We ran PBEsol on K2MnI5 (I4mm) (remark: without LO-TO splitting) and found that its ω$_{max}$(Γ) is 221 cm-1.
We ran EAM (force field) on tetragonal ordered Ta$_{3}$W$_{0.5}$Mo$_{0.5}$ (I4/mmm) (remark: without LO-TO splitting) and found that its ω$_{max}$(Γ) is 203 cm-1.
When tetragonal ordered CoIn$_{0.2}$Al$_{0.8}$ (P4/mmm) is calculated with PET-OMat-S (machine-learned potential) (remark: without LO-TO splitting), the ω$_{max}$(Γ) is 393 cm-1.
When rhombohedral Co$_{2}$CuSn$_{4}$ (R$\bar{3}$m) is calculated with MACE-MPA-0 (machine-learned potential) (remark: without LO-TO splitting), the ω$_{max}$(Γ) is 200 cm-1.